First-principles data

Q: What does HSE06 on r²SCAN geometries give for an H atom (of a hydroxyl; nearest O at 0.991 and 1.78 Å; its O has Zn at 2.00 Å (which has 3 O), Zn at 2.11 Å (4 O), Zn at 2.16 Å (5 O)) at interstitial H (charge -1; as a hydroxyl; nearest metals Zn at 2.3 Å, Zn at 2.6 Å, Zn at 2.6 Å, In at 2.7 Å and Ga at 3.0 Å) in amorphous indium gallium zinc oxide with an atomic ratio of In:Ga:Zn = 5:1:3 (remark: such values missed their lab check, which had only other elements; a learned potential made the glass; it may ionize in a larger cell; metals trap two of the electrons, and in HSE06 such forms are almost never as stable as charge +1)?
A: The ²H quadrupole coupling constant C_Q is 0.222 MHz and the electric-field-gradient (EFG) asymmetry η is 0.05.